DFT results

crystal; space group; method; electronic density of states near the Fermi level (within about 0.2 eV) [states/eV per atom]
Cu1 S2 Sb1; C2/c, monoclinic; r²SCAN; 0.179